the (100) Al6Ga2Co surface [Immm] (8.2 Å thick) was studied in r2SCAN, where its work function equals 4.50 eV.
Ge_Ga in GaCuPd2Sc4 [R-3m] (1/4 substitution) was studied in r2SCAN, where its lattice parameter a equals 4.658 Å, its lattice parameter c equals 22.89 Å, its average bond length at the dopant site (14 nearest neighbors) equals 3.064 Å and its atomic volume change ΔΩ/Ω0 equals -0.006 %.